DFT results

HSE06 ΔSCF on r²SCAN+rVV10 geometries predicts that a Sb atom (in C6H18ClSb2Si2; bonded to 2 Si and Sb) of the adsorbed product of the step O-SbCl2* + Sb(SiMe3)3 → O-SbCl(Sb(SiMe3)2)* + SiMe3Cl (earlier: SbCl3 binds at O-H and loses Cl as HCl) on (101)-oriented α-cristobalite SiO2 with a single-silanol surface concentration of 4.9 × 10¹⁴ cm⁻² (at a coverage of 0.61/nm²) (remark: its lab check passed, but had no case like this; its calibration, in a metal, may not carry over; the product may have lower forms; less sure, as electrons probably drifted into a level that the hole pulls down) has a Sb 3d5/2 binding energy (referenced to the vacuum level of the adsorbate-free surface, calibrated to one measured line) of 533.30 eV.